{"compound": "RbCu2In9", "space_group": "P6/mmm", "method": "r²SCAN+rVV10", "formation energy from the elements [eV per atom]": -0.08}
{"compound": "trigonal Cr1 F9 Ti2", "space_group": "P-3m1", "method": "r2SCAN meta-GGA", "formation energy from the elements [eV per atom]": -3.45}
{"compound": "monoclinic O6 Sn3 W1", "space_group": "C2/c", "method": "HSE06 hybrid DFT", "formation energy from the elements [eV per atom]": -1.45}
{"compound": "tetragonal Ba16 Hf3 O48 Ti12 Zr1", "space_group": "I4mm", "method": "HSE06 hybrid DFT", "formation energy from the elements [eV per atom]": -3.27}
{"compound": "monoclinic Ho3 Pd7 Si4", "space_group": "C2/m", "method": "r2SCAN meta-GGA", "formation energy from the elements [eV per atom]": -0.97}
{"compound": "monoclinic Ge1 Mg4 S6", "space_group": "Cc", "method": "HSE06 hybrid DFT", "formation energy from the elements [eV per atom]": -1.23}
{"compound": "hexagonal Al1 Ca1 La3 S7", "space_group": "P6_3", "method": "HSE06 hybrid DFT", "formation energy from the elements [eV per atom]": -2.13}
{"compound": "NiPtSi", "space_group": "Pnma", "method": "r2SCAN meta-GGA", "formation energy from the elements [eV per atom]": -0.55}
{"compound": "TiSBr", "space_group": "Pmmn", "method": "r²SCAN+rVV10", "formation energy from the elements [eV per atom]": -1.55}
{"compound": "rhombohedral Ag2 La2 Zn15", "space_group": "R-3m", "method": "r2SCAN meta-GGA", "formation energy from the elements [eV per atom]": -0.28}
{"compound": "SmRhIn", "space_group": "P-62m", "method": "r2SCAN meta-GGA", "formation energy from the elements [eV per atom]": -0.83}
{"compound": "orthorhombic B3 Fe1 Nb1", "space_group": "Cmcm", "method": "r2SCAN meta-GGA", "formation energy from the elements [eV per atom]": -0.55}
{"compound": "monoclinic Cu2 Se2 Si1 Te2 Zn1", "space_group": "C2", "method": "r2SCAN meta-GGA", "formation energy from the elements [eV per atom]": -0.34}
{"compound": "tetragonal Be16 O1 S7 Se8", "space_group": "I-42m", "method": "r²SCANh", "formation energy from the elements [eV per atom]": -1.14}
{"compound": "rhombohedral Ag1 F48 In7 Nb8", "space_group": "R-3", "method": "r2SCAN meta-GGA", "formation energy from the elements [eV per atom]": -3.00}
{"compound": "monoclinic Ge1 Rh1 Y2", "space_group": "P2_1/m", "method": "r2SCAN meta-GGA", "formation energy from the elements [eV per atom]": -0.92}
{"compound": "monoclinic Cs4 Te4 Zr1", "space_group": "C2/c", "method": "r2SCAN meta-GGA", "formation energy from the elements [eV per atom]": -1.31}
{"compound": "cubic Cl1 Cu6 Gd1 O8", "space_group": "Fm-3m", "method": "r²SCAN+U", "formation energy from the elements [eV per atom]": -1.25}
{"compound": "C15 CaPt2", "method": "DFT (PBEsol)", "formation energy from the elements [eV per atom]": -0.92}
{"compound": "monoclinic Ga2 In1 Te3", "space_group": "C2/m", "method": "r²SCAN+rVV10", "formation energy from the elements [eV per atom]": -0.41}
{"compound": "Y7Ni4ScF32", "space_group": "Cm", "method": "r²SCAN+U", "formation energy from the elements [eV per atom]": -3.83}
{"compound": "tetragonal As4 Ca1 Co4 La1", "space_group": "P4/mmm", "method": "r2SCAN meta-GGA", "formation energy from the elements [eV per atom]": -0.68}
{"compound": "BiScO4", "space_group": "Cmmm", "method": "r2SCAN meta-GGA", "formation energy from the elements [eV per atom]": -2.14}
{"compound": "orthorhombic Be1 O3 Zn2", "space_group": "Imm2", "method": "r2SCAN meta-GGA", "formation energy from the elements [eV per atom]": -2.02}
{"compound": "Fe6AlGe", "space_group": "P4/mmm", "method": "r2SCAN meta-GGA", "formation energy from the elements [eV per atom]": -0.13}
{"compound": "magnetite (Fe3O4)", "space_group": "Fd-3m", "method": "r2SCAN meta-GGA", "formation energy from the elements [eV per atom]": -1.64, "experimental value": "formation enthalpy = -1118.4 kJ/mol, or -1.6559 eV/atom (magnetite, 298.15 K)"}
{"compound": "rhombohedral Hf1 Te1", "space_group": "R-3m", "method": "r²SCAN+rVV10", "formation energy from the elements [eV per atom]": -0.41}
{"compound": "In31GaO48", "space_group": "R3", "method": "r²SCANh", "formation energy from the elements [eV per atom]": -1.83}
{"compound": "orthorhombic Ca3 O6 Tl2", "space_group": "Pbam", "method": "r2SCAN meta-GGA", "formation energy from the elements [eV per atom]": -2.13}
{"compound": "Ag3SbO4", "space_group": "P4122", "system": "no spin", "method": "HSE06 hybrid DFT", "formation energy from the elements [eV per atom]": -0.64}
{"compound": "cubic Ni6 Te1 Y12", "space_group": "Im-3", "method": "r2SCAN meta-GGA", "formation energy from the elements [eV per atom]": -0.40}
{"compound": "monoclinic As1 S5 Sc6", "space_group": "C2/m", "method": "r2SCAN meta-GGA", "formation energy from the elements [eV per atom]": -2.03}